At the MS-B86bl level, TaSeS (space group No. 160) ((1+1) SL) shows a DOS within ~0.4 eV of EF of 0.475 states/eV per atom.

According to r²SCAN, BaAu2Al2 (space group No. 129) has a DOS within ~0.4 eV of EF of 0.544 states/eV per atom.

At the AM05 level, SrNiPdGaSi (space group No. 129) ((1+1) SL) shows a DOS within ~0.4 eV of EF of 0.569 states/eV per atom.

At the GGA-PBEsol level, CdTiAlGa (space group Pmmm) (3 + 3 superlattice) shows a DOS within ~0.4 eV of EF of 0.393 states/eV per atom, a Poisson's ratio (Voigt–Reuss–Hill average) of 0.247, an isotropic aggregate VP of 5.423 km s⁻¹, a transverse elastic wave velocity in the polycrystal of 3.143 km s⁻¹ and an elastic Debye temperature θD of 408.6 K.

At the SCAN level, RuInSn (space group No. 127) ((1+1) SL) shows a DOS within ~0.4 eV of EF of 0.514 states/eV per atom.

According to vdW-DF2, BaSrAg4Pd2 (space group C2/m) (2 + 2 superlattice) (remark: doubtful: differences from other cells or methods may come from unequal k-meshes, smearings or other settings) has a DOS within ~0.4 eV of EF of 0.353 states/eV per atom.

According to HSE, La2Au8InAg (space group No. 115) ((2+2) SL) has a DOS within ~0.4 eV of EF of 0.360 states/eV per atom.

According to r²SCAN, HfZrAl3 (space group No. 9) ((2+2) SL) has a DOS within ~0.4 eV of EF of 0.502 states/eV per atom.

According to LDA, LaRuGe (space group No. 129) has a DOS within ~0.4 eV of EF of 0.711 states/eV per atom.

According to GGA-PBEsol, Mn2C (space group I4/mcm) (remark: doubtful: the average over energy may be far from the value at the Fermi level itself, and can even change the other way) has a DOS within ~0.4 eV of EF of 1.079 states/eV per atom.

According to HSE, B2 PdAl has a DOS within ~0.4 eV of EF of 0.259 states/eV per atom.

According to SCAN+rVV10, NiPtAl4 (space group P4/mmm) (1 + 1 superlattice) has a DOS within ~0.4 eV of EF of 0.398 states/eV per atom.

At the MS0 level, Cr6CoRh (space group No. 200) ((1+1) SL) shows a DOS within ~0.4 eV of EF of 0.794 states/eV per atom, a spin polarization P close to the Fermi level of 18.54 % and a highest spin magnetic moment among all atomic sites of 1.352 Bohr magnetons.

According to HSE, lutetium monogermanide (space group No. 63) has a DOS within ~0.4 eV of EF of 0.356 states/eV per atom.

At the optB88-vdW level, NiZr (space group No. 11) shows a DOS within ~0.4 eV of EF of 0.800 states/eV per atom.

According to optPBE-vdW, Zn2VSe2S2 (space group No. 81) ((2+2) SL) has a DOS within ~0.4 eV of EF of 0.313 states/eV per atom, a spin polarization P close to the Fermi level of 94.07 % and a highest spin magnetic moment among all atomic sites of 1.047 Bohr magnetons.

At the r²SCAN level, LaYScGaC (space group Pmm2) (2 + 2 superlattice) shows a DOS within ~0.4 eV of EF of 0.418 states/eV per atom.

At the WC level, Sc3TiNiPt (space group Pmma) (2 + 2 superlattice) shows a DOS within ~0.4 eV of EF of 0.958 states/eV per atom.

At the rSCAN level, BaPdRuGe2 (space group No. 119) shows a DOS within ~0.4 eV of EF of 0.340 states/eV per atom.

At the LAK level, Zr2TaVN2 (space group No. 99) shows a DOS within ~0.4 eV of EF of 0.414 states/eV per atom.

At the PBEsol+D3 level, Ga2SnBi2 (space group No. 139) shows a DOS within ~0.4 eV of EF of 0.465 states/eV per atom.

At the MS2 level, Cr4Mn6AlIn (space group No. 123) ((1+1) SL) shows a DOS within ~0.4 eV of EF of 0.581 states/eV per atom.

According to r²SCAN, 3R-tantalum(IV) selenide has a DOS within ~0.4 eV of EF of 0.628 states/eV per atom.

At the vdW-DF3-opt2 level, Ti2ON (space group P-62m) (1 + 1 superlattice) shows a DOS within ~0.4 eV of EF of 0.556 states/eV per atom.